cubic Cs2CuAlCl6 (space group Fm-3m) | DFT-PBEsol | volume: 23.8 Å³ per atom